First-principles data

We ran RPBE//r2SCAN+rVV10 on the reaction O-V(NMe2)3* + H2O → O-V(NMe2)2(OH)* + HNMe2 (co-reactant's ligand exchange; following O-H* + V(NMe2)4 → O-V(NMe2)3* + HNMe2; the grafted V is bonded to one O of the surface) on α-cristobalite SiO2(101) with 4.9 single silanols per nm² (1.63 nm² cell) (remark: not checked against measurements; the reference surface isn't in its lowest form; the reference surface relaxed to a lower form) and found that its ΔE_ads before reaction (negative if bound) is -0.08 eV, its overall reaction energy, from separated reactants to separated products is -0.44 eV, its best-site reaction energy including product desorption, from separated reactants to separated products (best of the sites found) is -0.78 eV, its E_rxn with the gaseous product still adsorbed, relative to the separated reactants is -0.17 eV and its E_des of the gaseous product is -0.27 eV.